Calculations on an O atom (bonded to 1 Ga and 3 Zn; 3.00 Å from the defect) at an O vacancy holding one H (charge -1; as H on metal; the missing O was bonded to 1 In, 1 Ga and 2 Zn; nearest metals In at 1.7 Å, In at 2.1 Å, Zn at 2.2 Å, Ga at 2.7 Å and Zn at 3.2 Å) in In-Ga-Zn oxide (amorphous, 1:1:2 metal atomic ratio) with LAK on r2SCAN geometries (remark: such values missed their lab check; a learned potential made the glass; metals trap two of the electrons, and in HSE06 such forms are almost never as stable as charge +1; includes a lasting rearrangement of the glass) yield a quadrupole coupling C_Q of ¹⁷O of 1.86 MHz.

With r2SCAN-D4//ωB97X-D3(BJ), we obtain for the gas-phase dissociation Hthd → (CH3)2CC(OH)CHC(O)C(CH3)3 + CH3 (parent molecule: 2,2,6,6-tetramethyl-3,5-heptanedione (enol)) (remark: not checked against measurements) a bond dissociation energy at 0 K of 2.71 eV.

Calculations on the band of the umbrella of CH3 bonded to C (mixed with the wag of CH2 bonded to C and N; 3 modes per cell) at the reacting site after the step Ge-H* + Hf(NEtMe)4 → Ge-Hf(NEtMe)3* + HNEtMe on H-passivated Ge(100)-2×1 surface made up of H–Ge–Ge–H dimers (supercell cross-section 1.3 nm²) with rev-vdW-DF2 (remark: not checked against measurements; the product may have lower forms) yield an infrared intensity (per cell, field normal to the surface) of 13 km/mol.

Calculations on the surface step Mo(CH2CHCH2)2* + O* → Mo(CH2CHCH2)* + CH2CH(CH2)O* on the (110) face of molybdenum with r2SCAN+rVV10//rev-vdW-DF2 (remark: this method puts whole depositions too far uphill) yield a reaction energy (each species adsorbed separately) of 2.34 eV.

With r2SCAN+rVV10, we obtain for an S atom (bonded to H and C, and to Ru of the surface; donating an H bond to O) of intact adsorbed MeSH on Ru(0001), with a quarter layer of O in hcp hollows (2×2) (coverage 0.99 per nm²) a bond length S-H of 1.35 Å, a bond length S-C of 1.82 Å, a bond length S-Ru (to the surface) of 2.39 Å, a hydrogen-bond length from H to its acceptor (donated to O) of 2.23 Å and a height above the adsorbate-free surface's top heavy atom of 1.2 Å.

Calculations on the gas-phase dissociation SnMe3(SiCl3) → SnMe2(SiCl3) + CH3 with B2GP-PLYP-D3(BJ)//ωB97X-D3(BJ) (remark: not checked against measurements) yield a bond dissociation energy at 0 K of 2.86 eV.

Calculations on Mo(NtBu)2(NMe2)2 adsorbed on α-cristobalite SiO2(101) with 4.9 single silanols per nm² (molecular adsorption, coverage 0.61 nm⁻²) with ωB97M-V//r2SCAN+rVV10 (remark: the same calculation in r2SCAN+rVV10 missed its lab check) yield an adsorption energy (negative if bound) of -1.17 eV.

Calculations on an In atom (bonded to 5 O; to 6 O without the defect; 2.76 Å from the defect) at an O vacancy (charge 0; the missing O was bonded to 3 In and 1 Ga; nearest metals In at 1.7 Å, Ga at 1.7 Å, In at 2.6 Å, In at 2.8 Å and In at 3.5 Å) in In-Ga-Zn oxide (amorphous, 3:1:1 metal atomic ratio) with r2SCAN (remark: not checked against measurements; a learned potential made the glass; with the core hole its sign may differ) yield an initial-state In 1s binding-energy shift (relative to its element's mean in the defect-free film) of 0.05 eV and an initial-state In 1s binding-energy shift (relative to the same atom without the defect) of 0.26 eV.

With B2GP-PLYP-D3(BJ)//ωB97X-D3(BJ), we obtain for the gas-phase dissociative ionization e⁻ + GeH3Cl → GeH3⁺ + Cl + 2 e⁻ (remark: not checked against measurements) a thermochemical threshold energy at 0 K of 11.98 eV.

Calculations on interstitial H (H(i)) diffusion in tantalum nitride (#187) (highest-lying saddle-point configuration for hydrogen migration in the [001] direction, 1-fold coordinated by nitrogen) with r2SCAN yield a Bader charge of H of 0.34 e and a Bader volume of H of 1.6 Å³.

Calculations on the TiSi2(131) surface step CH3NH(ad) → CH3N(ad) + H(ad) (Strukturbericht C54, Si/Ti-terminated, cell edges a < b < c) with rev-vdW-DF2 (remark: not checked against measurements) yield a reaction energy (each species adsorbed separately) of -0.41 eV.

With HSE06 (relaxed in HSE06), we obtain for N on O's site in amorphous In-Ga-Zn oxide (In:Ga:Zn = 5:1:6) (at an O site originally bonded to Zn at 1.97 Å, In at 2.05 Å, In at 2.12 Å, Zn at 2.33 Å, Fermi level at the conduction band minimum, against ½N2 and ½O2) (remark: a learned potential made the glass; not checked against measurements, and a related check on crystals missed; one site in one model) a formation energy (charge +1) of 5.20 eV, a formation energy (charge 0) of 4.58 eV and a formation energy (charge -1) of 3.87 eV.

With r2SCAN+rVV10, we obtain for an As DB with one Al, one Ga and one In back bond near the Al2O3/As-terminated In0.5Ga0.5As(001) interface (1.1 Å into the In0.5Ga0.5As from interface 1, the upper As-terminated (001) face of In0.5Ga0.5As against Al2O3, total charge 0, reaction: among the atoms of As• + H2O, a step that breaks O-H and forms As-H) (remark: one path at one site in one model; a more direct path may be much lower; may include a change elsewhere in the stack; not checked against measurements) an energy of the transition state relative to the neutral dangling bond alone and H2O in the gas of -0.44 eV.

Calculations on rutile TiO2 with 2 Al for Ti and 2 interstitial H in 8 formula units (lowest arrangement found, stress-free, space group P1, the ideal rutile cell's axes a ≤ b) with PBEsol (remark: not checked against measurements) yield a lattice constant a of 4.477 Å, a lattice constant b of 4.692 Å, a lattice constant c of 2.917 Å, a volume per formula unit of 30.63 Å³ and a largest deviation of a cell angle from 90° of 1.9 degrees.

With scalar-relativistic CCSD(T), we obtain for an isolated pair of neutral Li and Bi atoms (lowest electronic state found, relative to the separate atoms) (remark: not checked against measurements) an interaction energy (0.125 Å apart) of 10160.8 eV, an interaction energy (0.15 Å apart) of 7206.5 eV, an interaction energy (0.2 Å apart) of 4021.3 eV, an interaction energy (0.25 Å apart) of 2503.9 eV, an interaction energy (0.3 Å apart) of 1666.3 eV and an interaction energy (0.35 Å apart) of 1148.6 eV.

With r2SCAN+rVV10, we obtain for a Cl atom (bonded to Zr; accepting an H bond from O; Cl-Zr 2.44 Å) of intact adsorbed ZrCl4 on a-InGaZnO4 functionalized with OH at 6.9 groups/nm² (0.86 nm⁻² coverage) (remark: one small patch, and a learned potential made the glass; the surface is metastable, as it has a lower form; a bond of the surface opens) a hydrogen-bond length from H to its acceptor (accepted from O) of 2.46 Å and a height above the adsorbate-free surface's top heavy atom of 1.8 Å.

Calculations on 4L WSe2 (AbA/CaC/AbA/BaB) (stacking listed bottom to top, anions in uppercase) with optB86b-vdW (remark: not checked against measurements) yield a valence band maximum relative to the vacuum above of -5.087 eV and a conduction band minimum relative to the vacuum above of -3.970 eV.

With rev-vdW-DF2, we obtain for the reaction AlCpI* → AlI* + (Cp)* on Al/Rh-terminated RhAl(110) (remark: this method missed its lab check) an activation barrier from the adsorbed reactant of 0.29 eV.

With r2SCAN+rVV10, we obtain for the reaction [C4H9S]* + Si2Cl6 → Cl* + [C4H9S]Si(SiCl3)Cl2 at a full inhibitor layer of butanethiol (bound by BuSH → C4H9S* + ½ H2; 6.1 per nm²), less one molecule per cell, on bare Cu(111) (1.48 nm² cell) a Bader charge of the reacting Cu atom at the transition state of 0.10 e, a Bader charge of the reacting S atom at the transition state of -0.47 e, a Bader charge of the reacting Si atom at the transition state of 1.97 e and a Bader charge of the reacting Cl atom at the transition state of -0.72 e.

Calculations on a Zn atom (bonded to 4 O; 3.79 Å from the defect) at an O vacancy holding one H (charge -1; as H on metal; the missing O was bonded to 1 In, 1 Ga and 2 Zn; nearest metals Ga at 1.9 Å, Zn at 2.0 Å, Zn at 2.3 Å, In at 2.9 Å and Zn at 3.5 Å) in In-Ga-Zn oxide (amorphous, 1:3:6 metal atomic ratio) with r2SCAN (remark: such values missed their lab check; a learned potential made the glass; it may ionize in a larger cell; metals trap two of the electrons, and in HSE06 such forms are almost never as stable as charge +1; the sign means little, as η is near 1) yield a quadrupole coupling C_Q of ⁶⁷Zn of -19.0 MHz and a field-gradient asymmetry η of 0.95.

Calculations on layered hexagonal (held flat) Al0.67Sc0.33N with Ga on 8.33% of the cation sites (stress-free, one quasi-random Al28Sc16Ga4N48 cell) with PBEsol (remark: not checked against measurements) yield an energy relative to the wurtzite phase of 61.1 meV per formula unit.

Calculations on the reaction N-H* + MoCl5 → N-MoCl4* + HCl at a full inhibitor layer of acetylacetone (enol) (bound by Hacac + NH2* → C5H7O2* + NH3; 3.4 per nm²) on amorphous Si3N4 with 4.3×10¹⁴ cm⁻² NH2 and 4.3×10¹⁴ cm⁻² NH (surface cell area 1.16 nm², p = 10 Pa) with transition-state theory on HSE06-D3(BJ)//r2SCAN+rVV10 (remark: not checked against measurements; from a constrained structure, not a true saddle; its edge-sharing tetrahedra may be unusually reactive; one patch of a glass that a learned potential made; the final products' energy is unknown; the slab has a lower form; with estimated vibrations) yield a log10 of the net rate per site in s⁻¹, ignoring competing reactions (250 °C) of -50.2, a log10 of the net rate per site in s⁻¹, ignoring competing reactions (400 °C) of -39.4 and a log10 of the net rate per site in s⁻¹, ignoring competing reactions (550 °C) of -32.6.

With PBE0-D3(BJ)/SMD//B3LYP-D4, we obtain for the transformation of HF plus SiH(OH)(GeH3)2 into SiHF(OH)(GeH3) plus GeH4 under aqueous conditions (pure water as a continuum only, non-dissociated solutes at 1 mol/L) (remark: checked against only a few measurements; the continuum hydrates HF too weakly) a Gibbs energy of reaction at 25 °C of -110.2 kJ/mol.

With CCSD(T)//PBE0-D3(BJ), we obtain for the gas-phase reaction SiH3(NHEt) → SiH2 + EtNH2 (remark: not checked against measurements) an activation enthalpy at 298 K (one step) of 288.3 kJ/mol.

With HSE06 on r2SCAN geometries, we obtain for an In atom (neighbours O at 2.03, 2.11, 2.14, 2.20 and 2.36 Å; nearest metal Ga at 3.15 Å; 2.75 Å from the defect) at an O vacancy (charge +1; the missing O was bonded to 3 In; nearest metals In at 2.0 Å, In at 2.2 Å, In at 2.8 Å, Ga at 3.3 Å and Ga at 3.9 Å) in In-Ga-Zn oxide (amorphous, 1:2:1 metal atomic ratio) (remark: not checked against measurements; a learned potential made the glass; this method's Ga and In couplings were 30 to 70% too small in two measured radicals; the isotropic part lacks core polarization; this form is never the stable one in HSE06) an isotropic ¹¹⁵In hyperfine coupling of 94.0 MHz, a principal ¹¹⁵In hyperfine value (smallest in size) of 93.0 MHz, a principal ¹¹⁵In hyperfine value (middle in size) of 94.0 MHz and a principal ¹¹⁵In hyperfine value (largest in size) of 96.0 MHz.

With r2SCAN-D4//ωB97X-D3(BJ), we obtain for the gas-phase dissociative ionization e⁻ + toluene → Ph⁺ + CH3 + 2 e⁻ a thermochemical threshold energy at 0 K of 12.25 eV.

Calculations on adsorption system of H2 on hydroxylated In2O3(111) (bixbyite), 3.4 bridging OH nm^-2 (molecular adsorption, coverage 0.56 nm⁻²) with ωB97M-V//r2SCAN+rVV10 (remark: not checked against measurements) yield an adsorption energy (negative if bound) of -0.12 eV.

Calculations on a vacancy of S in free-standing monolayer GeS (puckered) with r2SCAN+rVV10 (remark: an unsure charge correction; such values missed their lab check) yield a transition level above valence band (+2/+1) of -0.75 eV, a transition level below conduction band (+2/+1) of 2.73 eV, a transition level relative to the vacuum level (+2/+1) of -6.08 eV, a transition level above valence band (-1/-2) of 2.41 eV, a transition level below conduction band (-1/-2) of -0.42 eV and a transition level relative to the vacuum level (-1/-2) of -2.93 eV.

Calculations on HfO2 (P21/c) (baddeleyite structure, axes a < b < c, β = 100°, in biaxial tension in (001), equal strains in the plane, free along its normal) with r2SCAN yield a lowest phonon frequency (over a small supercell's wavevectors without the translations, negative if imaginary, at 5.5% biaxial strain) of 2.45 THz.

Calculations on the point defect Sn(Cd) in wurtzite cadmium sulfide (chemical potentials referenced to the elemental phases) with rev-vdW-DF2 with HSE06 band edges (remark: not checked against measurements) yield a formation energy with Fermi level in mid gap of 0.90 eV and a most stable charge with Fermi level in mid gap of 2 e.

Calculations on an O atom (bonded to 2 In and 1 Ga; to 3 In and 1 Ga without the defect; 3.90 Å from the defect) at interstitial H (charge -1; as H on metal; nearest metals In at 1.7 Å, Zn at 2.3 Å, Ga at 3.0 Å, In at 3.4 Å and In at 3.4 Å) in In-Ga-Zn oxide (amorphous, 2:1:1 metal atomic ratio) with LAK on r2SCAN geometries (remark: such values missed their lab check; a learned potential made the glass; usually not the lowest form at this charge) yield a quadrupole coupling C_Q of ¹⁷O of -2.52 MHz.

Calculations on a short-circuited Pt(001)/PbTiO3(001)/Pt(001) capacitor with a tetragonal P4mm film (17 cation planes thick, ending in PbO, fcc Pt strained to fit the film, single domain, with Ba in place of all the outermost cations at its top interface, at the top electrode) with TASK on r2SCAN+rVV10 geometries (remark: the same calculation in r2SCAN+rVV10 missed its lab check; carriers spilled into the film in r2SCAN+rVV10, so barriers and fields reflect a pinned band edge, not the interface; an interface reacted; includes any change in the interface's bonding) yield a change in the electron barrier on polarization switching (pointing away from the electrode minus toward it) of 1.88 eV.